Simulation summary

rhombohedral TiSrCl6 (R-3m) was studied in WC (remark: doubtful: it relaxed to a cell whose proportions differ from the given one's by over 8%), where its E_f equals -1.91 eV/atom.